Computed values

With r2SCAN on HSE06 geometries, we obtain for the Pt-H pair (Pt_Si–H_i) in diamond cubic Si [Fd-3m, no. 227] (charge 0, spin 1/2, about Cs symmetry, nucleus: Si with 3 Si at 2.33 to 2.38 Å, 1 H at 2.35 Å and 1 Pt at 2.37 Å, 2.37 Å from the atom with the most spin, mean of 2 alike) (remark: the isotropic part lacks core polarization) an isotropic hyperfine constant a(²⁹Si) of -59.3 MHz and an anisotropic part b of the silicon-29 hyperfine interaction (where A∥ = a + 2b) of -18.8 MHz.